Simulation summary

We ran HISS on MoAl2 in I4/mmm (at the lattice parameters of CoAl2) and found that its calculated band gap is 0.0 eV. As measured, unstrained MoAl2 (phase not stated) has a band gap of 0 eV (metallic, no gap).

When RuCo5Cu2 in P-6m2 ([11-20]–[0001] shear strain: +3.38%) is calculated with r2SCAN, the calculated band gap is 0.0 eV.

We ran PBEsol+DMFT on Co2AuCu2In in P3m1 and found that its calculated band gap is 0.0 eV.

When GeCl3 in R-3 (at 4 GPa) is calculated with r2SCAN+D3(BJ), the calculated band gap is 3.9 eV.

We ran LDA on V6PdPt in Pm-3 and found that its calculated band gap is 0.0 eV.

When CClN in I4mm (pressurized to 4.5 GPa) is calculated with r2SCAN+D3(BJ), the calculated band gap is 4.7 eV.

When In2O3 (indium sesquioxide) in C2/m (+3% biaxial strain parallel to (001)) is calculated with GLLB-SC, the calculated band gap is 2.3 eV. Experimentally, unstrained In2O3 (Ia-3) has a band gap of 2.6 eV.

We ran MS2 on a 2D sheet of ordered NaBr0.5I0.5 and found that its calculated band gap is 4.7 eV.

We ran HSEsol on RhRu5 in Cmmm and found that its calculated band gap is 0.0 eV.

We ran PBEsol on Ti2Ga in Cmcm (+3% shear strain between [001] and [100]) and found that its calculated band gap is 0.0 eV.

We ran DD-r2SCANH on Rb2NaCoH6 in P-3m1 (+3.6% shear strain between [0001] and [1-100]) and found that its calculated band gap is 6.1 eV.

We ran v2-sregTM on Cs2NaMnH6 in P-3m1 (+3% biaxial strain parallel to (0001)) and found that its calculated band gap is 0.5 eV.

When PbSnZnTe3 in I4mm is calculated with PBEsol, the calculated band gap is 0.0 eV.

We ran HSE06@PBE on SnGeBi4Te8 in Cm (uniaxially strained by +1.5% along [010]) (remark: doubtful: the k-points may have missed a band edge, or a crossing of bands) and found that its calculated band gap is 0.3 eV.

When Fe7Si2O12 in C2/c is calculated with PBEsol, the calculated band gap is 0.0 eV.

We ran HSE06 on CeFeGe2 in Cmcm and found that its calculated band gap is 0.0 eV.

When CS2 in P42/mnm is calculated with PBEsol, the calculated band gap is 2.8 eV.

We ran PBEsol on Ca2In in Cmcm (pressurized to 4.5 GPa) and found that its calculated band gap is 0.0 eV.

We ran HSE06 on Sc2ZrNiCu2Al3 in Amm2 (+2.25% biaxial strain in the (100) plane, other dimensions held) and found that its calculated band gap is 0.0 eV.

We ran HSE06+D3(BJ) on Ge6H16O4P2 in P-1 and found that its calculated band gap is 4.1 eV.

When RbAlP in C2/m is calculated with HSE06, the calculated band gap is 1.2 eV.

When ZnIn2SnSb4 in Fmm2 is calculated with HSE06, the calculated band gap is 0.3 eV.

We ran HSE06 on ordered Mg0.25Cd0.75O in Cmmm (P2/m site ordering) and found that its calculated band gap is 1.3 eV.

When CaZnPH in R-3m is calculated with HSE12, the calculated band gap is 1.7 eV.

We ran HSE06 on CdInBiTe in R3m (at the lattice parameters of CdInSbTe) and found that its calculated band gap is 0.0 eV.

When FePd4Ni4 in C2/m (-1% biaxial strain parallel to (100)) is calculated with HSE06, the calculated band gap is 0.0 eV.

When Rb2MnBr4 in Fmmm is calculated with B1WC, the calculated band gap is 4.4 eV.

When Bi5Sb3O14 in P-1 is calculated with r2SCAN, the calculated band gap is 1.5 eV.

When NaBa3Ta2O9 in P-3m1 ([1-100]–[11-20] shear strain: +5.4%) is calculated with HSE06, the calculated band gap is 0.0 eV.

We ran LDA on Mg5Zr3 in I4/mmm (-3% biaxial strain parallel to (001)) and found that its calculated band gap is 0.0 eV.

When GeSi10C5 in P3m1 is calculated with HSE06, the calculated band gap is 0.0 eV.

When BaCaSn2O6 in P4/mmm is calculated with PBEsol+D3, the calculated band gap is 1.4 eV.